First-principles data

RbHSeO4 (P2_12_12_1, no. 19)
functional: r²SCAN
electron effective mass along a: 0.61 m0
electron m* (∥ c): 0.68 m0
electron effective mass along b: 0.68 m0

CrPt2Cu (Pmmm, no. 47)
functional: r²SCAN
density of states at the Fermi level with spin-orbit coupling: 0.56 per eV per atom
binding energy per atom relative to free atoms (SOC included): 4.74 eV/atom